Computed values

Q: What does r2SCAN+rVV10 give for the reaction Al-O + H2 → Al-H + H-O of one molecule with one Al-O bond in non-crystalline Al2SiO5 (in the product state for one representative 1.76 Å Al–O bond, attacked Al initially coordinated by 4 O, leaving O by 3 Al at 114° and 128° to that bond) (remark: a learned potential made the glass; the attacked bond doesn't fully break)?
A: The Bader effective charge of the Al being attacked is 2.47 e, the AIM charge on the departing oxygen atom is -1.54 e, the Bader charge of the molecule's attacking hydrogen is -0.74 e and the net Bader charge on the transferring H is 0.67 e.